Simulation summary

| Crystal | Case | Method | Remark | per-cell infrared absorption intensity for light polarized normal to the surface [km/mol] |
|---|---|---|---|---|
| α-cristobalite SiO2(101) with 4.9 single silanols per nm² | band of the rock of CH3 bonded to Si (the highest in wavenumber of 3 such; 3 modes per cell) at the reacting site before the step O-SiMe3* + ZnEt2 → O-ZnEt* + SiMe3Et (earlier: SiMe3(NMe2) binds at O-H and loses NMe2 as HNMe2), 1.6 nm² cell | PBEsol | not checked against measurements | 48 |